Computed values

Q: What does PET-OMat-S (machine-learned potential) give for the Al_Zn defect (site 1 of 2) in CdZn2Se3 in P3m1 (substitution level 1/8)?
A: The ΔE_sub is 0.4 eV.

Task: estimate the r2SCAN result for MnRuCoSi(110) in F-43m (4.0 Å thick layer).
Answer: WF 4.5 eV

Task: estimate the r²SCAN+SOC result for Sc6Bi3TeS2 in C2/m (remark: doubtful: it includes the strain energy of another functional's geometry).
Answer: mixing enthalpy with respect to R-3m Sc2BiTe and R-3m Sc2BiS 23.71 meV atom⁻¹

Task: estimate the HSE06 result for the Hf_Zr defect (6-fold site) in ZrWC2 in P3 (substitution level 1/9) (remark: doubtful: it includes the strain energy of another functional's geometry).
Answer: ΔE_sub -0.1 eV

Q: What does PET-OMat-S (machine-learned potential) give for HfFeNi4 in R3m?
A: The bulk modulus B0 is 177 GPa.

Q: What does PBEsol give for a thin (0001)-oriented layer of Sc4Co2Au (film thickness ~14 Å, plane indexed on the ordered lattice, Zr replacing the outermost Sc atoms)?
A: The mean nearest-neighbour distance is 2.668 angstrom, the thickness between the outermost atoms is 12.72 angstrom and the first-neighbor distance from a substitutional site to the film's host atoms is 2.750 angstrom.

Task: estimate the PET-OMAD-S (machine-learned potential) result for the Sn_Pb defect (site 2 of 2) in PbTiO3 (lead titanate) in C2/c (substitution level 1/8).
Answer: ΔE_sub -0.3 eV

Q: What does r²SCAN+D3(BJ) give for TaMoS4 in Pmma?
A: The calculated E_gap is 0.0 eV.

Q: What does r²SCAN+D3(BJ) give for the S_Cl defect in NbSe2ICl in P-1 (substitution level 1/6)?
A: The net spin magnetic moment per cell is 1 Bohr magnetons and the highest spin moment of any atom is 0.526 Bohr magnetons.

Task: estimate the HSE03 result for the (11-20) surface of RbAlPH in P63mc (7.9 Å film) (remark: doubtful: it includes the strain energy of another functional's geometry).
Answer: surface energy per unit area 0.5 J/m^2

Task: estimate the HSE06 result for the Sb_P defect in V5P3 in P6_3/mcm (substitution level 1/12).
Answer: average DOS within approximately ±0.4 eV of the Fermi level 0.545 states/eV per atom

Q: What does r2SCAN give for the V_In⁰ defect in Pd9CuIn2 in P4/mmm (calculated in a cell of 24 atoms)?
A: The average outward displacement of the defect's nearest neighbors is -0.040 angstrom and the maximum host-atom displacement Δr_max is 0.073 angstrom.

Q: What does SCAN+rVV10 give for CsSnSb in P6_3mc (remark: doubtful: it includes the strain energy of another functional's geometry)?
A: The formation energy from the elements is -0.4 eV/atom.

Task: estimate the r2SCAN result for NbSiC2 in Pmn2_1.
Answer: average DOS within approximately ±0.2 eV of the Fermi level 0.437 states/eV per atom

Task: estimate the HSE06 result for Ca4Au5In in P4/mmm.
Answer: calculated E_gap 0.0 eV

Q: What does r2SCAN give for Mg3Au2Zn4(010) in C2/m (4.3 Å thick layer)?
A: The WF is 4.0 eV.

Q: What does PBEsol+D3(BJ) give for ordered Al0.5In0.5N in P4/mmm (remark: doubtful: it includes the strain energy of another functional's geometry)?
A: The mixing enthalpy with respect to Fm-3m InN and Fm-3m AlN is 279.8 meV atom⁻¹.

Q: What does r²SCAN+SOC give for ordered V2In0.5Al0.5C in P-6m2?
A: The average DOS within approximately ±0.4 eV of the Fermi level is 0.602 states/eV per atom.

Q: What does rev-vdW-DF2 give for the Bi_Y defect in AlB2-type yttrium diboride in P6/mmm (substitution level 1/8) (remark: doubtful: it includes the strain energy of another functional's geometry)?
A: The ΔE_sub is 3.8 eV.

Task: estimate the optPBE-vdW result for the Ba_In⁰ defect in BaInO3 in Pm-3m (35-atom simulation cell, with respect to the elemental phases) (remark: doubtful: it includes the strain energy of another functional's geometry).
Answer: energy of formation 1.4 eV

Q: What does r²SCAN+rVV10 give for Zr6MnSn2 in P-62m?
A: The average DOS within approximately ±0.4 eV of the Fermi level is 0.964 states/eV per atom.

Q: What does r²SCAN+D3(BJ)-ATM give for the Bi_Sn defect (6-fold site) in a sheet of Sn2O3 (tin sesquioxide) (substitution level 1/12)?
A: The net spin magnetic moment per cell is 1 Bohr magnetons and the highest spin moment of any atom is 0.125 Bohr magnetons.

Task: estimate the PET-OMAD-S (machine-learned potential) result for the Si_As defect in Sb4AsTe7 in P-3m1 (substitution level 1/4) (remark: doubtful: it includes the strain energy of another functional's geometry).
Answer: ΔE_sub 0.1 eV

Task: estimate the LDA result for the Zr_Sr⁰ defect in SrZrN2 in R-3m (52-atom simulation cell, with respect to the elemental phases) (remark: doubtful: it includes the strain energy of another functional's geometry).
Answer: energy of formation -1.2 eV

Q: What does PBEsol give for TaW2Ga4 in C2/m?
A: The average DOS within approximately ±0.4 eV of the Fermi level is 0.470 states/eV per atom.

Task: estimate the PBEsol result for Cl substituting for S (site 1 of 2) in Ag2Al2S3Te in C2 (1 in 12).
Answer: ΔE_sub 1.3 eV

Task: estimate the r²SCAN+rVV10 result for Sb substituting for S (site 1 of 3) in Pb5SnS3Se3 in P3m1 (1 in 9).
Answer: calculated HOMO-LUMO gap 0.000 eV

Q: What does LDA give for Ti7RhAl4C4 in C2/m (dopants on nearby sites) (remark: doubtful: it includes the strain energy of another functional's geometry)?
A: The energy of the pair relative to the two isolated defects is -0.646 eV.

Q: What does PBEsol give for Co4Cu in I4/m?
A: The bulk modulus B0 is 225 GPa.

Task: estimate the TM result for Ag substituting for Cu in Pt4Cu2Al9 in P-1 (1 in 4) (remark: doubtful: it includes the strain energy of another functional's geometry).
Answer: ΔE_sub 0.6 eV

Task: estimate the r²SCAN+SOC result for Sr2AgZn in P4/mmm.
Answer: formation energy from the elements -0.2 eV/atom

Task: estimate the HSE06 result for MgSc7Rh2Ag6 in I4mm.
Answer: V/N 19 Å³ per atom